Computed values

Compound, System, Method, Remark, Result
Sn at the (11-23)[1-100] symmetric tilt grain boundary in hcp Ru, "substituting on the most compressed Ru site, one solute atom per 0.83 nm²", r2SCAN, this method missed its lab check, segregation energy from a substitutional site in bulk Ru (negative if bound) -0.06 eV
P at the coincidence-site interface formed by Ru(0001) and WC-structure TaN(0001) with N termination, "one solute atom per 1.01 nm², with TaN strained 2.2% and 2.2% to fit a 16:13 surface-cell match at 13.9° rotation", RPBE, "not checked against measurements; an idealized interface, with no sites tried inside the TaN", segregation energy from a substitutional site in bulk Ru (negative if bound) (most stable site) -1.05 eV
nickel segregated at the Ru(0001)∥TiN(001) coincidence interface, "solute occupying the most compressed Ru site, one per 1.01 nm², surface cells matched 16:11, rotated by 4.3°, TiN strained 3.1% and -0.2%", r2SCAN, "not checked against measurements; an idealized interface, with no sites tried inside the TiN", segregation energy from a substitutional site in bulk Ru (negative if bound) -0.37 eV
interfacial Sn at coincident Ru(0001)/3C-SiC(111) (Si-terminated), "solute in place of Ru, 1.2 Å away from the interface plane, areal density one solute per 0.76 nm², 4:3 cell matching, rotation angle 30°, SiC in-plane strains of 1.4% and 1.4%", r2SCAN, "not checked against measurements; an idealized interface, with no sites tried inside the SiC", segregation energy from a substitutional site in bulk Ru (negative if bound) -0.56 eV
V at the coincidence interface between Ru(0001) and β-Si3N4(0001), "solute occupying the most compressed Ru site, one per 1.58 nm², surface cells matched 25:3, rotated by 30°, Si3N4 strained 2.6% and 2.6%", r2SCAN, "not checked against measurements; an idealized interface, with no sites tried inside the Si3N4", segregation energy from a substitutional site in bulk Ru (negative if bound) -0.53 eV